Simulation summary

| Formula | Space group | System | Functional | Remark | Result |
|---|---|---|---|---|---|
| B-vanadium pentoxide | C2/c | - | mBJ | - | average electron effective mass 1.50 m_e |
| ordered Zr₀.₂₅Ti₀.₇₅O₂ | P2/m | - | HSE | - | calculated VBM–CBM gap 3.60 eV |
| Cd₂Zn₃MgO₆ | Cm | +1% biaxial strain in the (100) plane | GGA-PBE | - | direction-averaged hole mass mh (harmonic mean) 0.412 m_e; E(ε) − E(0) 1.061 meV/atom; mean in-plane stress σ∥ (positive = tensile) 1.331 GPa |
| InCu₂ScO₄ | C2/m | - | GGA-PBEsol | doubtful | low-frequency dielectric constant 11.3 |
| In₂SiS | R3m | - | LDA | without LO-TO splitting | maximum zone-center phonon frequency (no LO-TO splitting) 335 cm⁻¹ |
| SnSi₅ | P3m1 | +1.2% biaxial strain in the (0001) plane | GGA-PBEsol | without LO-TO splitting | maximum zone-center phonon frequency (no LO-TO splitting) 480 cm⁻¹ |
| La2CoSnO6 | Fm-3m | - | r²SCAN | - | near-Fermi-level density of states (DOS, window half-width ≈ 0.2 eV) 0.602 states/eV per atom; spin polarization around the Fermi energy -100 %; largest local spin magnetic moment μ_spin 2.540 μB |
| VSeTe | P3m1 | - | PBE+D3(BJ) | - | net magnetization 0.27 Bohr magnetons per atom |
| Al₂Cu₅Ni | R3̄m | -2% biaxial strain in the (11-20) plane | EAM (force field) | - | E(ε) − E(0) 7.149 meV/atom; mean in-plane stress σ∥ (positive = tensile) -4.555 GPa |
| niobium disulfide | - | freestanding sheet, on the lattice of VS2 | r²SCAN | - | near-Fermi-level density of states (DOS, window half-width ≈ 0.2 eV) 0.779 states/eV per atom |
| ordered Sc₀.₅Al₀.₅N | P3m1 | - | MACE-MPA-0 (machine-learned potential) | - | volume 12.4 Å³/atom |
| wurtzite AlN | P63mc | - | LDA | - | average electron effective mass 0.32 m_e |